Calculated properties

At the r2SCAN meta-GGA level, a Ga atom (bonded to 5 O at 1.90 to 2.01 Å) in glassy InGaZnO$_4$ (melt-quench model no. 4, without defects) (remark: such values missed their lab check; a learned potential made the glass; the sign means little, as η is near 1) shows a quadrupole coupling C_Q of ⁷¹Ga of 9.1 MHz and a field-gradient asymmetry η of 0.94.
At the HSE06 on r2SCAN geometries level, a Ga atom (bonded to 4 O; 3.45 Å from the defect) at an O vacancy holding two H (charge 0; as two H on metals; the missing O was bonded to 1 Ga and 3 Zn; nearest metals Zn at 2.0 Å, Zn at 2.1 Å, Ga at 2.6 Å, Zn at 2.8 Å and Zn at 3.3 Å) in amorphous phase of In-Ga-Zn-O with 1:3:6 cation stoichiometry (remark: such values missed their lab check; a learned potential made the glass) shows a quadrupole coupling C_Q of ⁷¹Ga of 23.7 MHz.
According to LAK on r2SCAN geometries, a Ga atom (bonded to 4 O at 1.82 to 1.89 Å) (the highest in coupling of 3 such) in amorphous phase of In-Ga-Zn-O with 1:3:2 cation stoichiometry (melt-quench model no. 1, without defects) (remark: such values missed their lab check; a learned potential made the glass) has a quadrupole coupling C_Q of ⁷¹Ga of 22.3 MHz.
According to r2SCAN meta-GGA, a Ga atom (bonded to 5 O; 3.48 Å from the defect) at interstitial H (charge -1; as a hydroxyl; nearest metals Ga at 2.3 Å, Zn at 2.4 Å, Ga at 2.5 Å, Ga at 2.6 Å and Ga at 2.7 Å) in non-crystalline Ga-Zn oxide of metal composition Ga:Zn = 5:1 (remark: such values missed their lab check; a learned potential made the glass; metals trap two of the electrons, and in HSE06 such forms are almost never as stable as charge +1; includes a lasting rearrangement of the glass) has a quadrupole coupling C_Q of ⁷¹Ga of 12.1 MHz and a field-gradient asymmetry η of 0.77.
At the LAK on r2SCAN geometries level, a Ga atom (neighbours O at 1.86, 1.88 and 1.90 Å; H at 1.56 Å; nearest metal Ga at 2.90 Å; 1.56 Å from the defect) at an O vacancy holding two H (charge 0; as two H on metals; the missing O was bonded to 3 Ga; nearest metals Ga at 1.7 Å, Ga at 1.9 Å, Ga at 2.1 Å, Ga at 2.9 Å and Ga at 3.2 Å) in glassy Ga$_2$O$_3$ (remark: such values missed their lab check; a learned potential made the glass) shows a quadrupole coupling C_Q of ⁷¹Ga of 29.8 MHz and a field-gradient asymmetry η of 0.09.
According to r2SCAN with semicore states, a Ga atom (bonded to 4 O at 1.79 to 1.90 Å) (the lower in coupling of 2 such) in amorphous phase of In-Ga-Zn-O with 1:2:1 cation stoichiometry (melt-quench model no. 1, without defects) (remark: such values missed their lab check; a learned potential made the glass; the sign means little, as η is near 1) has a quadrupole coupling C_Q of ⁷¹Ga of 19.3 MHz.